Computed values

Within N12-SX, the (11-20) surface plane of Al3InAs3Sb (space group P3m1) (8.3 Å film) is found to have an electron affinity of 3.37 eV.
Within rVV10, a two-dimensional crystal of MoSSe (space group R3m) (1 layer) (remark: doubtful) is found to have an electron affinity of 4.66 eV.
The (100) surface plane of IrTaO4 (space group C2/m) (5.9 Å film) was studied in hybrid DFT (HSE06), where its electron affinity equals 4.71 eV.
The (11-20) surface plane of MnKSbI6 (space group P312) (3.8 Å film) was studied in HISS (remark: doubtful: a label or description may not fit the structure that was computed), where its electron affinity equals 4.50 eV.
Within r2SCAN+D3(BJ), a two-dimensional crystal of AsP (space group C2/m) (1 layer) is found to have an electron affinity of 3.95 eV.
The (110) surface plane of Pb3SSeTe (space group P2_1/m) (7.7 Å film) was studied in DFT (r2SCAN), where its electron affinity equals 3.43 eV.
The (11-20) surface plane of ZrBaO3 (space group R-3c) (5.9 Å film) was studied in DFT-PBEsol, where its electron affinity equals 1.18 eV.
The (100) surface plane of TiZrO4 (space group P-42_1m) (4.7 Å film) was studied in hybrid DFT (HSE06), where its electron affinity equals 3.56 eV.
The (11-20) surface plane of InCdSbSe (space group R3m) (13.4 Å film) was studied in HSEsol, where its electron affinity equals 4.06 eV.
Within DFT-PBEsol, the (11-20) surface plane of OsBaF6 (space group R-3) (3.7 Å film) is found to have an electron affinity of 4.79 eV.
The (001) surface plane of beta-AlLiH4 (13.0 Å film) was studied in hybrid DFT (HSE06), where its electron affinity equals 1.93 eV.
Within PBEsol+D3(BJ), a two-dimensional crystal of CuAsO2 (space group P-1) (3 layers) is found to have an electron affinity of 3.24 eV.
The (11-20) surface plane of La2AsSb (space group P6_3/mmc) (4.4 Å film) was studied in HISS (remark: doubtful: this k-mesh is coarse for a metal), where its electron affinity equals 2.82 eV.
The (010) surface plane of Ga3NAsSb (space group Cm) (5.7 Å film) was studied in DFT-PBEsol, where its electron affinity equals 4.54 eV.
Within DFT (LDA), a (10-10)-oriented slab of Na3Ba3As2Bi (about 7 Å thick (on the ordered crystal's own axes), with Sr for the outermost Ba) is found to have an electron affinity of 2.82 eV.
The (010) surface plane of ZrBa2Li2S5 (space group C2/m) (8.0 Å film) was studied in r2SCAN+rVV10, where its electron affinity equals 2.67 eV.